First-principles data

interface model of orthorhombic Hf0.5Zr0.5O2(100) on a-SiO2, O atom (bonded to 1 Si at 1.58 Å and 1 Hf at 2.06 Å with an angle of 98°; 5.4 Å from the defect's centre; 0.6 Å into the amorphous SiO2 from the interface) at an O vacancy with added H (charge -1; 0.3 Å into the amorphous SiO2 from the interface) in a stack by HSE (remark: one small model of the interface; the alloy is an ordered stand-in; atoms move off their sites) -> ground-state IAO charge of O -0.87 e
Al2O3 on (0001) Al0.25Ga0.75N, O atom (bonded to 3 Al at 1.82 to 1.85 Å; 1.5 Å from the defect's centre; 3.7 Å into the amorphous Al2O3 from the interface at the Ga face (0001) of Al0.25Ga0.75N) at an O vacancy (charge +2; 2.7 Å into the amorphous Al2O3 from the interface at the Ga face (0001) of Al0.25Ga0.75N) in a stack by HSE (remark: one small model of the interface; the glass has partly ordered) -> ground-state IAO charge of O -0.89 e
a-HfO2 on a-InGaZn4O7, O atom (bonded to 1 Ga at 1.88 Å, 1 In at 2.13 Å and 1 Hf at 2.15 Å; bonded to the added Hf; 3.3 Å into the amorphous InGaZn4O7 from the interface) at Hf on Zn's site with added H (charge +3; 3.5 Å into the amorphous InGaZn4O7 from the interface) in a stack by HSE (remark: one small model of the interface; includes a wider rearrangement of the stack) -> ground-state IAO charge of O -0.83 e
a-Al2O3 on a-InGa3Zn2O8, O atom (bonded to 1 Al at 1.78 Å, 1 Ga at 1.87 Å and 1 In at 2.35 Å; bonded to the added Al; 3.9 Å into the amorphous InGa3Zn2O8 from the interface) at Al on Ga's site (charge 0; 2.1 Å into the amorphous InGa3Zn2O8 from the interface) in a stack by HSE (remark: one small model of the interface) -> ground-state IAO charge of O -0.89 e
amorphous HfO2 on amorphous InGaZnO4, O atom (bonded to 1 H at 1.00 Å and 2 Ga at 1.89 to 1.95 Å; bonded to the added H; 3.3 Å into the amorphous InGaZnO4 from the interface) at interstitial H (charge +1; 4.0 Å into the amorphous InGaZnO4 from the interface) in a stack by HSE (remark: one small model of the interface) -> ground-state IAO charge of O -0.72 e
amorphous Al2O3 on amorphous InGaZn4O7, O atom (bonded to 3 Al at 1.77 to 1.79 Å; 1.7 Å from the defect's centre; 3.7 Å into the amorphous Al2O3 from the interface) at an O vacancy with added H (charge +3; 3.7 Å into the amorphous Al2O3 from the interface) in a stack by HSE (remark: one small model of the interface; includes a wider rearrangement of the stack; atoms move off their sites; the passivant doesn't stay bonded at the defect; a lower structure may be missing) -> ground-state IAO charge of O -0.90 e
a-Al2O3 on a-In3GaZn2O8, O atom (bonded to 3 Al at 1.76 to 1.91 Å; 2.7 Å from the defect's centre; 4.2 Å into the amorphous Al2O3 from the interface) at an O vacancy with added F (charge +1; 1.8 Å into the amorphous Al2O3 from the interface) in a stack by HSE (remark: one small model of the interface; includes a wider rearrangement of the stack) -> ground-state IAO charge of O -0.88 e
nitrided GeO2/Ge(001), O atom (bonded to 2 Ge at 1.74 to 1.77 Å with an angle of 128°; 3.2 Å from the defect's centre; 0.6 Å into the amorphous GeO2 from the interface) at a Ge dangling bond (backed by three Ge) with added F (charge 0; 0.7 Å into the Ge from the interface) in a stack by HSE (remark: one small model of the interface) -> ground-state IAO charge of O -0.82 e